First-principles data

According to r²SCAN+rVV10//rev-vdW-DF2, the H-transfer step from adsorbed CH3NHCH to the Ru(10-11) surface, CH3NHCH* → CH3NHC* + H* (remark: the same calculation in rev-vdW-DF2 missed its lab check) has an activation barrier from the adsorbed reactant of 0.30 eV.

At the RPBE//rev-vdW-DF2 level, the H-transfer step from adsorbed CHCHCHCHCH to the Mo(110) surface, CHCHCHCHCH* → CHCHCCHCH* + H* shows an activation barrier from the adsorbed reactant of 0.49 eV.